- bixbyite indium oxide (space group Ia-3), Se_{O} center, charge state +4, Se relaxed off-center, resembling an interstitial–vacancy pair, free-carrier scattering neglected: HSE06 (partly with r2SCAN force constants) + T-matrix and Boltzmann transport (remark: the same calculation in r2SCAN missed its lab check on dopants that give free carriers; the defect's scattering is probably a little low; rough, as it's largely extrapolated to long waves) lattice thermal conductivity at 300 K (1e21 defects/cm³) 2.83 W/(m K)
- H-terminated diamond(111), with one H on each top C atom, ordered monolayer of the alkyne C14H26 (C-H* + R-C≡CH → C-CH=CHR*, R = dodecyl), packing density 3.65 molecules/nm², 1 per supercell: BEEF-vdW on rev-vdW-DF2 geometries (remark: this kind of calculation missed its lab check; such changes were mostly too negative) change in work function on coating (the step in the vacuum level, with no band bending) -0.45 eV
- SiH3SiHSiH3_ad on the Si termination of tetragonal MoSi2(112) already bearing Br adatoms at an areal density of 6.5 nm⁻², slab cell with a surface area of 1.24 nm²: optB88-vdW//rev-vdW-DF2 (remark: the same calculation in rev-vdW-DF2 missed its lab check on clean surfaces; the surface itself rearranges; the layer rearranges into a higher form than its reference, and a lower one may exist; the layer has a lower arrangement that the search missed) formation energy (against SiH4(g) and H2(g)) -0.19 eV, change in adsorption energy from the clean surface (positive if weaker) 0.92 eV
- a-In-Zn-O (cation ratio In:Zn = 1:2), Zn atom (bonded to 4 O; 3.43 Å from the defect) at interstitial H (charge -1; as a hydroxyl; nearest metals Zn at 2.3 Å, In at 2.4 Å, Zn at 2.5 Å, Zn at 2.6 Å and In at 3.1 Å): DFT (r2SCAN) (remark: not checked against measurements; a learned potential made the glass; it may ionize in a larger cell; metals trap two of the electrons, and in HSE06 such forms are almost never as stable as charge +1; includes a lasting rearrangement of the glass; without the cell's charged background, about 0.2 eV higher per unit of positive charge; with the core hole its sign may differ) initial-state Zn 1s binding-energy shift (relative to its element's mean in the defect-free film) 0.19 eV, initial-state Zn 1s binding-energy shift (relative to the same atom without the defect) 0.06 eV
- tetragonal BaTiO3(001) thin film (space group P4mm) with palladium (001) top and bottom electrodes shorted together, film thickness 17 cation layers, ending in BaO, Pd (fcc) electrodes matched to the film's in-plane lattice, ideal abrupt monodomain model: PBEsol in Quantum ESPRESSO on r2SCAN+rVV10 geometries (remark: the same calculation in HSE06 missed its lab check) electron barrier (interface that the polarization points away from) 1.04 eV, electron barrier (interface that the polarization points toward) 0.82 eV, hole barrier (interface that the polarization points away from) 0.78 eV, hole barrier (interface that the polarization points toward) 1.00 eV
- a-In-Ga-O (cation ratio In:Ga = 1:1), O atom (bonded to 2 In and 1 Ga at 1.91 to 2.12 Å) (the higher in coupling of 2 such), quenched structure 8, no defects: DFT (r2SCAN) (remark: such values missed their lab check; a learned potential made the glass; the sign means little, as η is near 1) quadrupole coupling C_Q of ¹⁷O 3.91 MHz, field-gradient asymmetry η 0.93
- baddeleyite (zirconia), (Ge_{Zr} + Ta_{Zr}) complex, charge +1, atom: O with 1 Ge at 1.93 Å, 1 Ta at 2.11 Å and 1 Zr at 2.22 Å, 1.9 Å from the defect: PBEsol ΔSCF on r2SCAN geometries (remark: such values missed their lab check) core-level O 1s binding-energy shift (relative to the same site in the perfect crystal) 0.54 eV, core-level O 1s binding-energy shift (relative to the mean over O's sites in the perfect crystal) 0.32 eV
- diffusion of the Ir self-interstitial along the coincidence interface of IrAl(110) with Ta-terminated WC-type TaN(0001), surface cell ratio 9:16, misorientation 5.9°, ε1 = -0.4% and ε2 = -4.2% in TaN: RPBE (remark: the same calculation in r2SCAN missed its lab check; an idealized interface) segregation energy from the same defect in bulk IrAl (negative if bound) -2.94 eV
- SiO2(101) (α-cristobalite, 4.9 single silanols/nm²), band of the Si-O stretch of O bonded to Ge and Si (mixed with the Ge-O stretch of O bonded to Ge and Si; one mode per cell) at the reacting site after the step Ge-O-H* + HfCl4 → Ge-O-HfCl3* + HCl (earlier: GeCl4 binds at O-H and loses Cl as HCl, then H2O replaces the grafted group's Cl with OH, releasing HCl (three times)), 1.6 nm² per periodic cell: rev-vdW-DF2 (remark: the product may have lower forms) mean length of the stretching bonds 1.639 Å
- gas-phase abstraction Rh(MeCp)(chd) + OH → Rh(cyclo[CH2CHCHCHCHCH])(MeCp) + H2O, chd: 1,3-cyclohexadiene: ωB97X-D3(BJ) reaction entropy at 298 K and 1 bar 19.8 J/(mol K), zero-point contribution to the reaction enthalpy -2.1 kJ/mol
- an O vacancy near the interface of amorphous SiO2 on monolayer MoS2, 6.5 Å into the amorphous SiO2 from interface 2, at a site bonded to 2 Si, Fermi level at the VBM of monolayer MoS2, against O2 molecules: HISS (remark: one site in one model; not checked against measurements) formation energy (charge 0) 5.59 eV
- bare β-Ga2O3(010), surface Ga atom (bonded to 3 O, and to Cl of the adsorbate; 0.2 Å below the adsorbate-free surface's top heavy atom) beside intact adsorbed HfCl4, coverage 0.73 per nm²: r2SCAN ΔSCF on r2SCAN+rVV10 geometries (remark: its lab check passed, but had no case like this; the surface is metastable, as it has a lower form; its calibration, in a metal, may not carry over; at best metastable, as a reacted form is lower; a bond of the surface opens) core-level Ga 2p3/2 binding energy (from the vacuum level of the adsorbate-free surface, calibrated to one measured line) 1123.36 eV
- a-In-Zn-O (cation ratio In:Zn = 1:3), H atom (neighbours Zn at 1.68 Å (which has 3 O), In at 1.86 Å (6 O), Zn at 2.24 Å (4 O); nearest O at 2.40 and 2.41 Å) at interstitial H (charge -1; as H on metal; nearest metals Zn at 1.7 Å, In at 1.9 Å, Zn at 2.2 Å, In at 2.5 Å and Zn at 2.9 Å): LAK on r2SCAN geometries (remark: such values missed their lab check, which had only other elements; a learned potential made the glass; usually not the lowest form at this charge) quadrupole coupling C_Q of ²H 0.051 MHz, field-gradient asymmetry η 0.61
- N_Si close to the SiO2–Si(001) interface, site bonded to 2 O + 2 Si, 1.5 Å into Si from interface 2: DFT (r2SCAN) (remark: one site in one model; a nearby site is lower; a lower state of another sort isn't counted; includes a wider rearrangement of the stack; its rebonding leaves an atom further out short of a bond; the same calculation in HSE06 missed its lab check) transition level above valence band of Si (0/-1) 0.20 eV
- fluorinated anatase TiO2(001) slab (F_term = 4.7 nm⁻²) + 4.7 HF nm⁻², 1.28 nm² slab cell: r2SCAN+rVV10 (remark: a rebuilt layer, which a real surface needn't reach) highest occupied level of the slab's upper half (relative to vacuum) -8.09 eV, lowest unoccupied level of the slab's upper half (relative to vacuum) -5.39 eV
- AlP (F-43m) with Si on 6.25% of the Al sites (1.5×10²¹ cm⁻³), periodic array of neutral dopants, at the undoped r2SCAN lattice, no spin-orbit coupling: LAK on r2SCAN geometries (remark: the same calculation in HSE06 missed its lab check) calculated change in the band gap (undoped host with as many electrons in jellium) -0.013 eV, optical effective mass (undoped host with as many electrons in jellium) 0.483 m_e, unscreened plasma energy (undoped host with as many electrons in jellium) 2.08 eV